| Compound | Symmetry | System | Method | Remark | Result |
|---|---|---|---|---|---|
| GaN | P63mc | Y on Ga's site at the inversion domain boundary of the type IDB* on (10-10), charge 0 | PBEsol on r2SCAN geometries | not checked against measurements | segregation energy (on the site nearest the fault plane, negative if bound) -0.149 eV |
| CpH adsorbed on Si-terminated TaSi2(10-12) | - | - | rev-vdW-DF2 | - | zero-point energy change on adsorption 0.05 eV; net Bader charge on the adsorbate -1.29 e; work function change on adsorption (one adsorbate per 1.53 nm²) -0.54 eV; highest harmonic wavenumber of the adsorbate 3108 cm-1 |
| eta2-CuAl | - | r2SCAN structure, axes b < c < a | DFT-r2SCAN | - | product ρλ of resistivity and mean free path (constant mean free path, from the conductivity's mean over directions) 12.2 ×10⁻¹⁶ Ω m² |
| shorted metal-ferroelectric-metal structure of Pca2_1 Hf$_{0.5}$Zr$_{0.5}$O$_2$(001) with N-terminated NbN(111) as top and bottom electrodes | - | 8 cation planes thick, ordered alloy, rock-salt NbN strained to fit the film, abrupt single-domain model, polarization counted from cubic fluorite | TASK on r2SCAN+rVV10 geometries | not checked against measurements; an electrode reconstructed | out-of-plane electric field in the film (negative if it opposes the polarization) 8.9 MV/cm |
| bare GaSb(110) surface | - | reaction Be (adatom) + Ga (top layer) → Be (top layer) + Ga (adatom) (an adatom's exchange into the top layer), 1.58 nm² cell | HSE06-D3(BJ)//r2SCAN+rVV10 | not checked against measurements | reaction energy -0.69 eV |
| dissociative electron capture by gaseous RuF3(OH) to give RuF2(OH)⁻ and atomic fluorine | - | - | CCSD(T)//ωB97X-D3(BJ) | not checked against measurements; a ground state's spin is unsure | thermochemical threshold energy at 0 K 0.98 eV |
| an extra C atom in amorphous Ti42Si8N50 | - | in one cell, at the most stable site, with nearby atoms Si 1.88, Ti 2.09, Ti 2.18, Ti 2.23, Ti 2.30, Ti 2.30 Å away, without zero-point energy | RPBE on rescaled r2SCAN geometries | not checked against measurements; a learned potential made the glass | solution energy at the most stable site (per atom, from diamond) -0.01 eV |
| amorphous In-Ga-Zn oxide (In:Ga:Zn = 4:2:3) | - | O atom (of those within 4 Å) whose 1s level changes most at an O vacancy holding one H (charge -1; with two electrons trapped on metals) | LAK ΔSCF on r2SCAN geometries | not checked against measurements; a learned potential made the glass; without the cell's charged background, about 0.2 eV higher per unit of positive charge; most sites may ionize in a larger cell; some sites include a lasting rearrangement of the glass; most sites are probably less stable than at charge +1 | core-level O 1s binding-energy shift (relative to its element's mean in the defect-free film, mean over 15 sites) -0.59 eV; core-level O 1s binding-energy shift (relative to its element's mean in the defect-free film, lowest of 15 sites) -1.75 eV; core-level O 1s binding-energy shift (relative to its element's mean in the defect-free film, highest of 15 sites) 0.60 eV |
| [La(H$_2$O)$_9$]3+ (solvent: water) | - | tricapped trigonal prismatic, singlet | ωB97M-V/SMD//B3LYP-D4 with no outer waters | - | HOMO energy -12.187 eV; LUMO energy (may be a diffuse state) 0.184 eV; continuum solvation energy -1807.2 kJ/mol; dipole moment (about the center of mass) 1.79 D |
| transition state in the aqueous oxidation of the Si-B bond of SiH2(OH)-BH3⁻ (a cluster model of boron-doped silicon) by peracetic acid | - | 3 further explicit waters, etchant at 1 mol/L, one-step oxidation; at this point: Si-O forms, B-O forms, Si-B breaks and O-O breaks | ωB97M-V/SMD//B3LYP-D4 | - | Si-B Wiberg bond order (bond to the leaving group) 0.87; intrinsic atomic orbital charge on the central Si 0.98 e; intrinsic atomic orbital charge on the leaving B -0.70 e; Si-O Wiberg bond order (forming bond) 0.18 |
| magnesium oxide | - | Rh dopant on a Mg site (RhMg), charge +1, no free-carrier scattering, 1e20 defects/cm³, 300 K, relaxation-time approximation | r2SCAN + T-matrix and Boltzmann transport | this method missed its lab check on dopants that give free carriers; the defect's scattering is probably a little low | phonon frequency (below which 50% of the heat is carried) 6.3 THz; phonon mean free path (below which 50% of the heat is carried) 25 nm |
| clean W(110) | - | reaction HfCp(NMe2)3 → Hf(C5H5)(NMe2)2* + NMe2* (HfCp(NMe2)3 = (cyclopentadienyl)tris(dimethylamido)hafnium) at a full inhibitor layer of hexanethiol (bound by HexSH → C6H13S* + ½ H2; 6.1 per nm²), 1.48 nm² cell, gas at 10 Pa | transition-state theory on optB88-vdW//r2SCAN+rVV10 | not checked against measurements; a structure isn't fully relaxed; a surface atom is drawn up, over an unknown barrier; from a constrained structure, not a true saddle; with estimated vibrations | Arrhenius activation energy of the reaction from the adsorbed state (250 °C) 10.14 eV; log10 of the rate constant of the reaction from the adsorbed state in s⁻¹ (250 °C) -89.5; log10 of the reaction probability per collision (250 °C) -104.2 |